DFT results

Ga₃AlP₃Sb(112̄0) slab (R3m), slab thickness = 6.0 Å by r2SCAN+D4 -> electron affinity 4.86 eV
MgYRh (P6̄2m) by optB88-vdW (remark: doubtful: it includes the strain energy of another functional's geometry) -> formation energy -0.57 eV per atom
Ca₂Rh₆B(111) slab (Fm3̄m), slab thickness = 9.3 Å by r2SCAN -> work function 3.90 eV
ScPtGaAl, (110)-oriented film, roughly 12 angstroms thick, using the ordered phase's crystallographic axes, outermost scandium atoms replaced by lutetium by r2SCAN -> density of states within about 0.2 eV of the Fermi level 0.452 states/eV per atom